{"compound": "PbCdRb2", "space_group": "Cmcm", "method": "HSE06 hybrid DFT", "theoretical min. direct gap [eV]": 0.550}
{"compound": "Al2CuAgS4", "space_group": "I-42m", "system": "at 10 GPa", "method": "HSE06 hybrid DFT", "theoretical min. direct gap [eV]": 3.072, "directionally averaged hole effective mass (harmonic mean) [m_e]": 0.598}
{"compound": "AlSr2BaO4F", "space_group": "I4/mcm", "system": "-1.6% biaxial strain in the (110) plane", "method": "HSE06 hybrid DFT", "theoretical min. direct gap [eV]": 6.210, "directionally averaged hole effective mass (harmonic mean) [m_e]": 1.728, "energy relative to the unstrained structure [meV/atom]": 4.974, "mean biaxial stress (tension positive) [GPa]": -3.446}
{"compound": "BiAuBaSe3", "space_group": "P21/m", "method": "HSE06 hybrid DFT", "theoretical min. direct gap [eV]": 1.425}